At the r²SCAN level, Dy2Ni3P3O (P4/nmm) shows a crystal density of 7.93 g/cm^3, an E$_{hull}$ (compound itself excluded from the hull) of 16 meV/atom and a density of states at the Fermi level of 0.45 per eV per atom.
According to r2SCAN+rVV10, 2H-silver gallate has a crystal density of 7.35 g/cm^3, an E$_{hull}$ (compound itself excluded from the hull) of -67 meV/atom and an atomisation energy per atom of 4.44 eV/atom.
At the r2SCAN+rVV10 level, monoclinic K3TeSeSCl (Pm, No. 6) shows a magnetization M of 0.00 μ_B/atom.
At the r²SCAN level, cubic BaCuZn$_{12}$ (Fm$\bar{3}$c) (spin-orbit: if heavy) shows an electrical resistivity of a square nanowire 8 nm wide at 300 K (r2SCAN, with any SOC correction) of 58.8 micro-ohm cm.
According to Boltzmann transport at a constant relaxation time (r2SCAN's bands fitted to HSE06's, with spin-orbit coupling), AuSbTe (C2/c) (temperature: 600, bands: hse06) has an undoped Seebeck coefficient at 600 K of -70 uV/K.
According to r²SCAN, a (1 1 1)-oriented cubic FeMnSi$_{2}$ surface (Fm$\bar{3}$m) has a surface energy per unit area of 1.39 J m⁻².
At the Meep, on r2SCAN with the gap of HSE06 level, SiPCl (P3m1) shows a wire-grid extinction ratio (ER) at λ = 193 nm of 29.9 dB and a transmittance of the wire-grid polariser at a wavelength of 193 nm of 27 %.
At the r²SCAN level, Ba2Ag3InSn4 (P-4m2) shows a calculated E$_{gap}$ of 0.00 eV.